Computed values

According to PET-MAD-S 1.6 (machine-learned potential), a (11-20) slab of Ti6GaN [No. 148] (3.8 Å slab) has a surface energy of 2.18 J m⁻².
According to MACE-MPA-0 (machine-learned potential), a (100) slab of Ti5ZnGa2 [No. 139] (4.0 Å slab) has a surface energy of 1.50 J m⁻².
At the r2SCAN+SOC level, the (001) surface of Sc3GeS2 [Immm] (11.2 Å film) (remark: doubtful: it includes the strain energy of another functional's geometry) shows a surface energy of 1.14 J m⁻².
According to PBEsol, a (11-20) slab of ZrNb2WN4 [No. 156] (7.4 Å slab) has a surface energy of 2.41 J m⁻².
According to HSE06, a (110) slab of strontium stannate [No. 63] (6.1 Å slab) has a surface energy of 1.03 J m⁻².
According to PBEsol, a (10-10) slab of LuPdAl [No. 189] (6.2 Å slab) has a surface energy of 1.69 J m⁻².
According to r2SCAN, a (001) slab of Co2Pd3Ni4 [No. 12] (11.0 Å slab) has a surface energy of 2.01 J m⁻².
According to PET-MAD-S 1.6 (machine-learned potential), a (11-20) slab of Hf2CSb [No. 166] (5.1 Å slab) has a surface energy of 2.03 J m⁻².